DFT results

CdZn2STe2 [Cm] | r²SCAN+rVV10 | mean electron mass: 0.12 m_e
AlGa2LuO6 [R3], on the lattice of ScGa2AlO6 | r2SCAN meta-GGA | mean electron mass: 0.36 m_e
BaAl2ZrO6 [R32], at 3 GPa | DFT (PBE) | mean electron mass: 1.37 m_e
Al2GaSb3 [P3m1] | DFT (PBE) | mean electron mass: 0.03 m_e
ordered MgS0.75Te0.25 [Pm], +2.25% uniaxial strain along [010] | PW91 | mean electron mass: 0.23 m_e
alpha-titanium nitride bromide, +1.5% biaxial strain in the (001) plane, other dimensions held | LDA+U (remark: doubtful) | mean electron mass: 0.40 m_e
NbTaLiRbO6 [R3], on the lattice of KLiTaNbO6 | DFT (PBE) | mean electron mass: 1.27 m_e
MoWSe3Te [P3m1], -0.8% uniaxial strain along [0001] | PBE+D3(BJ) | mean electron mass: 0.48 m_e
Pb2TlTaO6 [Fm-3m] | PW91 | mean electron mass: 0.28 m_e
NbScSr2O6 [P4/mmm] | revPBE | mean electron mass: 0.45 m_e
titanium orthosilicate [C2/m], -1.5% uniaxial strain along [010] | r2SCAN meta-GGA (remark: doubtful) | mean electron mass: 5.18 m_e
ordered HfSe1.5S0.5, 2D slab, -0.8% uniaxial strain along a shortest lattice vector | DFT (PBEsol) | mean electron mass: 0.30 m_e
AgBiSCl2 [Cmcm] | r²SCAN+D3(BJ) | mean electron mass: 0.38 m_e
BaMnO3 [R3m] | optB88-vdW | mean electron mass: 2.91 m_e
GaInSc2O6 [P-3m1], +0.8% biaxial strain in the (0001) plane | DFT (PBEsol) | mean electron mass: 0.29 m_e
cubic strontium hafnate [Pm-3m] | BLYP | mean electron mass: 0.51 m_e